Calculated properties

Compound & System & Theory & Remark & Infrared intensity per cell for polarization perpendicular to the surface [km/mol] \\
\hline
hydroxylated (101) face of α-cristobalite SiO$_2$ with 4.9 OH nm⁻² present as single silanols & band of the symmetric Si-Cl stretch of Cl bonded to Si (one mode per cell) at the reacting site after the step O-SiMe3* + Si2Cl6 → O-Si(SiCl3)Cl2* + SiMe3Cl (earlier: SiMe3(NMe2) binds at O-H and loses NMe2 as HNMe2; SiCl3 = trichlorosilyl), slab model with a cell area of 1.6 nm² & GGA-PBEsol & not checked against measurements; the product may have lower forms; less sure, as it couples to atoms that were held & 0.4 \\